Within r2SCAN+rVV10 shifted to the HSE06 gap, MgAl2Te4 (R-3m) is found to have a calculated absorption onset energy minus bandgap of 0.39 eV, a threshold energy for direct absorption of 10 per micrometer of 3.15 eV, an α at 589 nm (direct transitions only) of 1.0 per μm and a photovoltaic efficiency limit of a 0.5 μm film from direct optical transitions of 16.0 %.
Cu10 Mn2 S13 Sb4 (No. 121) was studied in r2SCAN shifted to the HSE06 gap, where its calculated absorption onset energy minus bandgap equals 0.25 eV, its threshold energy for direct absorption of 10 per micrometer equals 2.01 eV, its α at 589 nm (direct transitions only) equals 14 per μm and its photovoltaic efficiency limit of a 0.5 μm film from direct optical transitions equals 21.8 %.
TiV2Se4 (C2/m) was studied in r2SCAN shifted to the HSE06 gap, where its calculated absorption onset energy minus bandgap equals 0.08 eV, its threshold energy for direct absorption of 10 per micrometer equals 0.79 eV, its α at 589 nm (direct transitions only) equals 36 per μm and its photovoltaic efficiency limit of a 0.5 μm film from direct optical transitions equals 18.8 %.
Au1 La1 Te2 (No. 57) was studied in r2SCAN+rVV10 shifted to the HSE06 gap, where its calculated absorption onset energy minus bandgap equals 0.14 eV, its threshold energy for direct absorption of 10 per micrometer equals 1.90 eV, its α at 589 nm (direct transitions only) equals 21 per μm and its photovoltaic efficiency limit of a 0.5 μm film from direct optical transitions equals 28.1 %.
ZnNbF6 (P312) was studied in r2SCAN shifted to the HSE06 gap, where its calculated absorption onset energy minus bandgap equals 0.04 eV, its threshold energy for direct absorption of 10 per micrometer equals 7.76 eV, its α at 589 nm (direct transitions only) equals 0.00 per μm and its photovoltaic efficiency limit of a 0.5 μm film from direct optical transitions equals 6.7 %.
Within r2SCAN shifted to the HSE06 gap + SOC, N3 Na2 Np1 (No. 12) is found to have a calculated absorption onset energy minus bandgap of 0.07 eV, a threshold energy for direct absorption of 10 per micrometer of 1.92 eV, an α at 589 nm (direct transitions only) of 14 per μm and a photovoltaic efficiency limit of a 0.5 μm film from direct optical transitions of 25.3 %.
Within r2SCAN+rVV10 shifted to the HSE06 gap, Br6 C1 Cs1 La3 (No. 12) is found to have a calculated absorption onset energy minus bandgap of 0.18 eV, a threshold energy for direct absorption of 10 per micrometer of 1.16 eV, an α at 589 nm (direct transitions only) of 2.2 per μm and a photovoltaic efficiency limit of a 0.5 μm film from direct optical transitions of 24.2 %.
Within r2SCAN+U shifted to the HSE06 gap, As2 Ca1 Fe1 O7 (No. 14) is found to have a calculated absorption onset energy minus bandgap of 1.91 eV, a threshold energy for direct absorption of 10 per micrometer of 5.56 eV, an α at 589 nm (direct transitions only) of 0.00 per μm and a photovoltaic efficiency limit of a 0.5 μm film from direct optical transitions of 0.5 %.
Ag2 Au1 Cl6 Hg1 (No. 1) was studied in r2SCAN+rVV10 shifted to the HSE06 gap, where its calculated absorption onset energy minus bandgap equals 0.06 eV, its threshold energy for direct absorption of 10 per micrometer equals 1.60 eV, its α at 589 nm (direct transitions only) equals 9.3 per μm and its photovoltaic efficiency limit of a 0.5 μm film from direct optical transitions equals 22.4 %.
Na2Li2MoO4 (P-1) was studied in r2SCAN+U shifted to the HSE06 gap, where its calculated absorption onset energy minus bandgap equals 0.97 eV, its threshold energy for direct absorption of 10 per micrometer equals 4.01 eV, its α at 589 nm (direct transitions only) equals 0.76 per μm and its photovoltaic efficiency limit of a 0.5 μm film from direct optical transitions equals 9.4 %.
Rb2PtTe2 (Immm) was studied in r2SCAN+rVV10 shifted to the HSE06 gap, where its calculated absorption onset energy minus bandgap equals 0.77 eV, its threshold energy for direct absorption of 10 per micrometer equals 2.72 eV, its α at 589 nm (direct transitions only) equals 0.00 per μm and its photovoltaic efficiency limit of a 0.5 μm film from direct optical transitions equals 8.6 %.
Sb3 Te6 Y1 (No. 11) was studied in r2SCAN+rVV10 shifted to the HSE06 gap, where its calculated absorption onset energy minus bandgap equals 0.21 eV, its threshold energy for direct absorption of 10 per micrometer equals 1.24 eV, its α at 589 nm (direct transitions only) equals 42 per μm and its photovoltaic efficiency limit of a 0.5 μm film from direct optical transitions equals 19.4 %.
K2NiCl5 (I4mm) was studied in r2SCAN+U+rVV10 shifted to the HSE06 gap, where its calculated absorption onset energy minus bandgap equals 0.07 eV, its threshold energy for direct absorption of 10 per micrometer equals 1.52 eV, its α at 589 nm (direct transitions only) equals 21 per μm and its photovoltaic efficiency limit of a 0.5 μm film from direct optical transitions equals 30.7 %.
Within r2SCAN+rVV10 shifted to the HSE06 gap, K6 Mn1 Te4 (No. 186) is found to have a calculated absorption onset energy minus bandgap of 0.12 eV, a threshold energy for direct absorption of 10 per micrometer of 3.68 eV, an α at 589 nm (direct transitions only) of 0.00 per μm and a photovoltaic efficiency limit of a 0.5 μm film from direct optical transitions of 9.7 %.
ZnMnRuO6 (P42nm) was studied in r2SCAN+U shifted to the HSE06 gap, where its calculated absorption onset energy minus bandgap equals 0.05 eV, its threshold energy for direct absorption of 10 per micrometer equals 1.29 eV, its α at 589 nm (direct transitions only) equals 36 per μm and its photovoltaic efficiency limit of a 0.5 μm film from direct optical transitions equals 31.5 %.
Within r2SCAN shifted to the HSE06 gap + SOC, Ca3 P6 Sc2 U1 (No. 12) is found to have a calculated absorption onset energy minus bandgap of 0.13 eV, a threshold energy for direct absorption of 10 per micrometer of 1.71 eV, an α at 589 nm (direct transitions only) of 33 per μm and a photovoltaic efficiency limit of a 0.5 μm film from direct optical transitions of 29.9 %.
Within r2SCAN+rVV10 shifted to the HSE06 gap, Mn1 Pu1 S3 Tl1 (No. 11) is found to have a calculated absorption onset energy minus bandgap of 0.40 eV, a threshold energy for direct absorption of 10 per micrometer of 3.10 eV, an α at 589 nm (direct transitions only) of 0.00 per μm and a photovoltaic efficiency limit of a 0.5 μm film from direct optical transitions of 10.4 %.
Within r2SCAN+rVV10 shifted to the HSE06 gap, Cs3 Po2 Rb1 (No. 115) is found to have a calculated absorption onset energy minus bandgap of 0.45 eV, a threshold energy for direct absorption of 10 per micrometer of 3.14 eV, an α at 589 nm (direct transitions only) of 0.00 per μm and a photovoltaic efficiency limit of a 0.5 μm film from direct optical transitions of 9.3 %.
Within r2SCAN+rVV10 shifted to the HSE06 gap, As2 Hg1 Sr2 (No. 36) is found to have a calculated absorption onset energy minus bandgap of 0.21 eV, a threshold energy for direct absorption of 10 per micrometer of 1.82 eV, an α at 589 nm (direct transitions only) of 13 per μm and a photovoltaic efficiency limit of a 0.5 μm film from direct optical transitions of 20.4 %.
Cu2 Hf1 Se2 Te1 (No. 12) was studied in r2SCAN shifted to the HSE06 gap, where its calculated absorption onset energy minus bandgap equals 0.47 eV, its threshold energy for direct absorption of 10 per micrometer equals 2.02 eV, its α at 589 nm (direct transitions only) equals 11 per μm and its photovoltaic efficiency limit of a 0.5 μm film from direct optical transitions equals 17.0 %.
Within r2SCAN+rVV10 shifted to the HSE06 gap, Ag2 K2 Se4 Sn1 (No. 13) is found to have a calculated absorption onset energy minus bandgap of 0.05 eV, a threshold energy for direct absorption of 10 per micrometer of 2.65 eV, an α at 589 nm (direct transitions only) of 3.9 per μm and a photovoltaic efficiency limit of a 0.5 μm film from direct optical transitions of 25.1 %.
Rb3 Sm1 Tb2 Te6 (No. 12) was studied in r2SCAN+rVV10 shifted to the HSE06 gap (remark: 4f levels left out), where its calculated absorption onset energy minus bandgap equals 0.89 eV, its threshold energy for direct absorption of 10 per micrometer equals 2.89 eV, its α at 589 nm (direct transitions only) equals 0.00 per μm and its photovoltaic efficiency limit of a 0.5 μm film from direct optical transitions equals 4.5 %.
Within r2SCAN shifted to the HSE06 gap + SOC, Tl3BiS3 (P21/m) is found to have a calculated absorption onset energy minus bandgap of 0.08 eV, a threshold energy for direct absorption of 10 per micrometer of 1.76 eV, an α at 589 nm (direct transitions only) of 27 per μm and a photovoltaic efficiency limit of a 0.5 μm film from direct optical transitions of 27.1 %.
F6 Rb3 W1 (No. 128) was studied in r2SCAN+U shifted to the HSE06 gap, where its calculated absorption onset energy minus bandgap equals 3.47 eV, its threshold energy for direct absorption of 10 per micrometer equals 7.90 eV, its α at 589 nm (direct transitions only) equals 0.00 per μm and its photovoltaic efficiency limit of a 0.5 μm film from direct optical transitions equals 0.1 %.